DFT results

- slab model of the tetragonal ZrO$_2$ (101) surface (P42/nmc, free-standing, 6 cation layers), Miller-indexed on a 3.6 × 3.6 × 5.2 Å cell, no adsorbates, 1 Nb and 1 N on Zr and O sites respectively per 45 Å² cell in the outermost cation layer: LDA on r²SCAN+rVV10 geometries (remark: not checked against measurements) solution energy (taking up monoclinic NbON and giving off monoclinic ZrO2) 0.430 eV per Nb, change on doping in the vacuum-level step (face near the dopants minus far face) -0.10 eV